Zr3InN (Pm-3m), -3% uniaxial strain along [001] by DFT-PBEsol → theoretical E_gap 0.00 eV